Simulation summary

Task: estimate the r²SCAN result for tetragonal Li$_2$PdAl(100) surface (P4$_2$/mmc).
Answer: surface energy 1.0 J/m2

Task: estimate the r²SCAN result for rhombohedral Ti$_6$Ru$_7$Al(10-11) surface (R-3).
Answer: surface energy 3.0 J/m2

Q: What does r²SCAN give for the (211) surface of Nb2WB2 (P4/mbm)?
A: The surface energy is 3.4 J/m2.

Task: estimate the r²SCAN result for monoclinic Cs$_{15}$AgPd$_8$I$_{16}$Cl$_{32}$(110) surface (C2).
Answer: surface energy 0.1 J/m2

Q: What does r2SCAN+rVV10 give for cubic Ba$_2$AgSb(111) surface (Fm-3m)?
A: The surface energy is 0.6 J/m2.

Task: estimate the r²SCAN result for the (01-15) surface of Ga2Al2C (R-3m).
Answer: surface energy 0.9 J/m2

Task: estimate the r2SCAN+U+rVV10 result for monoclinic CuTaO$_3$(100) surface (P2$_1$/c).
Answer: surface energy 1.3 J/m2

Q: What does r²SCAN give for cubic NaBaScWO$_6$(100) surface (F-43m)?
A: The surface energy is 1.1 J/m2.

Q: What does r²SCAN give for rhombohedral AgPaO$_3$(10-14) surface (R-3c)?
A: The surface energy is 1.0 J/m2.

Q: What does r²SCAN give for trigonal AlTaN$_2$(01-12) surface (P3m1)?
A: The surface energy is 2.0 J/m2.

Q: What does r²SCAN give for the (111) surface of Ba2MgMoO6 (Fm-3m)?
A: The surface energy is 1.2 J/m2.

Q: What does r²SCAN give for tetragonal TiMo$_2$Au(201) surface (P4$_2$/mmc)?
A: The surface energy is 2.4 J/m2.